compound, space group, case, method, remark, substitution energy [eV]
SnPt6Zr, "P4/mmm, No. 123", "Si_Sn defect, 1/4 substitution", PET-OMat-S (machine-learned potential), -, 0.4
Mo2Nb2C3, "C2/m, No. 12", "Hf_Nb defect, 1/8 substitution", MS-B86bl, doubtful: it includes the strain energy of another functional's geometry, -0.9
Zn5Ag5Ca2, "Pmmm, No. 47", "Sr_Ca defect (next to 10 Ag and 8 Zn), 1/4 substitution", MACE-MPA-0 (machine-learned potential), -, 0.0
In4Ga3P7, R3m, "Ge substituting for P (site 7 of 7), 1 in 21", r2SCAN meta-GGA, -, 1.7
Al5BN3As3, "P3m1, No. 156", "C_N defect (site 1 of 3), 1/12 substitution", DFT-LDA, doubtful: it includes the strain energy of another functional's geometry, 1.7
B2 NiAl, Pm-3m, "Pt substituting for Al, 1 in 16", LAK, doubtful: it includes the strain energy of another functional's geometry, 0.8
Ba2InSbSe5, P21, "Cl substituting for Se (next to 1 In and 2 Sb), 1 in 20", rev-vdW-DF2, doubtful: it includes the strain energy of another functional's geometry, -0.6
Ga8Te5S3, P3m1, "N substituting for S (site 2 of 3), 1 in 9", r²SCAN+rVV10, -, 2.9